{"compound": "Ni₃Te₂Se₄", "space_group": "C2/m, #12", "system": "(110) slab, 10.8 Å thick", "method": "HSE06", "average DOS within approximately ±0.2 eV of the Fermi level [states/eV per atom]": 0.437}
{"compound": "Cu₃Ag₄", "space_group": "C2/m, #12", "system": "(100) slab, 9.4 Å thick", "method": "HSEsol", "average DOS within approximately ±0.2 eV of the Fermi level [states/eV per atom]": 0.235}
{"compound": "BiCu₂Sc₂", "space_group": "P4/mbm, #127", "system": "(101) slab, 8.4 Å thick", "method": "HSE06", "average DOS within approximately ±0.2 eV of the Fermi level [states/eV per atom]": 0.449}
{"compound": "Al₆RhIr₅", "space_group": "Cmmm, #65", "system": "(010) slab, 19.0 Å thick", "method": "HSE06", "average DOS within approximately ±0.2 eV of the Fermi level [states/eV per atom]": 0.179}
{"compound": "AlInTe₃", "space_group": "R3m, #160", "method": "vdW-DF3-opt1", "average DOS within approximately ±0.2 eV of the Fermi level [states/eV per atom]": 0.268}
{"compound": "GaCaBa", "space_group": "P4/nmm, #129", "method": "r2SCAN", "average DOS within approximately ±0.2 eV of the Fermi level [states/eV per atom]": 1.695}
{"compound": "BiIn₂Sr", "space_group": "Pmmn, #59", "method": "MS0", "average DOS within approximately ±0.2 eV of the Fermi level [states/eV per atom]": 0.336}
{"compound": "Fe₂Ru₂V₃", "system": "film with its surfaces parallel to the (0001) planes, thickness: approx. 12 Å, indexing: ordered cell, substitution: Co for outermost Fe", "method": "r2SCAN", "remark": "doubtful", "average DOS within approximately ±0.2 eV of the Fermi level [states/eV per atom]": 0.455, "spin polarisation near the Fermi level [%]": -10.32, "maximum spin magnetic moment on a single atom [μB]": 2.674}